{"formula": "baddeleyite (zirconia)", "case": "fluorine–lanthanum defect pair (F_O–La_Zr), charge +1, spin 1/2, on the O site with 3 Zr at a mean 2.09 Å, about C1 symmetry, nucleus: Zr with 7 O at 2.03 to 2.47 Å, 2.06 Å from the atom with the most spin", "xc": "HSE06", "remark": "a lower, rearranged state exists", "quadrupole coupling eQVzz/h of ⁹¹Zr [MHz]": 29.2, "field-gradient asymmetry η": 0.59, "net spin on the atom (in its Voronoi cell) [electrons]": -0.016, "net s spin on the atom (in its PAW sphere) [electrons]": -0.002, "net p spin on the atom (in its PAW sphere) [electrons]": -0.001, "net d spin on the atom (in its PAW sphere) [electrons]": -0.011}